| crystal | space group | theory | net magnetic moment [μB/atom] |
|---|---|---|---|
| Cu2Si2As3P | Pmn21 | DFT (r2SCAN) | 0.0 |
| AgP₃ | I4̄2d, No. 122 | DFT (r2SCAN) | 0.0 |
| AlHgSbTe | Pmn2₁, No. 31 | DFT (r2SCAN) | 0.0 |
| F₂O₂ScY | P2₁, No. 4 | DFT (r2SCAN) | 0.0 |
| ReZr₈ | R3̄, No. 148 | DFT (r2SCAN) | 0.0 |
| HfO₈SrV₂ | P1̄, No. 2 | r2SCAN+U | 0.0 |
| BiCuOS | P4/nmm, No. 129 | r2SCAN+rVV10 | 0.0 |
| KNb₆S₈ | P3̄, No. 147 | DFT (r2SCAN) | 0.0 |
| GaIrSe₃ | R3m, No. 160 | r2SCAN+D4 | 0.0 |
| AsMo | P6̄m2, No. 187 | DFT (r2SCAN) | 0.0 |
| KZnGa3P4 | P3m1 | DFT (r2SCAN) | 0.0 |
| CLaRh | P4₂/mmc, No. 131 | DFT (r2SCAN) | 0.0 |
| Mo₆S₈Th | R3̄, No. 148 | DFT (r2SCAN) | 0.0 |
| RuVO4 | P2/c | DFT (r2SCAN) | 0.0 |
| ClGaSe | P3m1, No. 156 | HSE06+D3 | 0.0 |
| La₂O₄ | Immm, No. 71 | r2SCAN+rVV10 | 0.0 |
| CaO₆SiTe | P2₁/c, No. 14 | DFT (r2SCAN) | 0.0 |
| LiTiZn₂ | Fm3̄m, No. 225 | DFT (PBEsol) | 0.0 |
| In₄MgP₄Te | P1, No. 1 | r2SCAN+rVV10 | 0.0 |
| BeGe₂Os₃Sc₃ | P6̄2m, No. 189 | DFT (r2SCAN) | 0.0 |
| Lu₂S₅Ti | C2/m, No. 12 | rev-vdW-DF2 | 0.0 |
| BeO₃Si | Ibam, No. 72 | DFT (r2SCAN) | 0.0 |
| Mo₂Nb₂O₁₁ | Cmm2, No. 35 | r2SCAN+U | 0.0 |
| FLi₅Te₄ | I4̄, No. 82 | r2SCAN+rVV10 | 0.0 |